Simulation summary

At the PBEsol on HSE06 geometries level, a regular Si-Si bond with added 2 H (charge 0; 1.3 Å into the Si from the interface; nearest its centre are Si at 1.2 Å, H at 1.3 Å and O at 2.0 Å) in a stack of nitrogen-containing SiO2 on the (001) surface of silicon (remark: atoms' shifts narrowly missed their lab check; one small model of the interface) shows an initial-state Si 2p binding-energy shift caused by the defect (one atom 1.2 Å from the defect's centre) of -0.10 eV, an initial-state O 1s binding-energy shift caused by the defect (one atom 2.0 Å from the defect's centre) of 0.02 eV, an initial-state Si 2p binding-energy shift caused by the defect (one atom 2.4 Å from the defect's centre, the lower in value of 2 sorts there) of -0.01 eV, an initial-state Si 2p binding-energy shift caused by the defect (one atom 2.4 Å from the defect's centre, the higher in value of 2 sorts there) of 0.07 eV, an initial-state Si 2p binding-energy shift caused by the defect (one atom 2.7 Å from the defect's centre) of -0.26 eV and an initial-state O 1s binding-energy shift caused by the defect (one atom 3.1 Å from the defect's centre) of 0.03 eV.

At the PBEsol on HSE06 geometries level, a C dangling bond (backed by three Si) (charge -1; 0.7 Å into the 4H-SiC from the interface at the C face (000-1) of 4H-SiC; nearest its centre are C at 0.0 Å, Si at 1.8 Å and Si at 1.8 Å) in a stack of polar-face SiO2/4H-SiC interface model 3 (remark: atoms' shifts narrowly missed their lab check; one small model of the interface) shows an initial-state Si 2p binding-energy shift caused by the defect (one atom 3.5 Å from the defect's centre) of -0.52 eV and an initial-state O 1s binding-energy shift caused by the defect (one atom 3.5 Å from the defect's centre) of -0.60 eV.

According to PBEsol on HSE06 geometries, a Si dangling bond (backed by three Si) (charge 0; spin moment 1 μB; 0.7 Å into the Si from the Si/SiO2 interface at the channel's lower face; nearest its centre are Si at 0.0 Å, Si at 2.3 Å and Si at 2.3 Å) in a stack of HfO2/SiO2/Si(001) stack with La doping in the dielectric (remark: atoms' shifts narrowly missed their lab check; one small model of the interface) has an initial-state Si 2p binding-energy shift caused by the defect (one atom 3.8 Å from the defect's centre) of -0.02 eV, an initial-state Si 2p binding-energy shift caused by the defect (one atom 3.9 Å from the defect's centre) of 0.00 eV and an initial-state O 1s binding-energy shift caused by the defect (mean over 2 atoms 3.9 Å from the defect's centre) of 0.01 eV.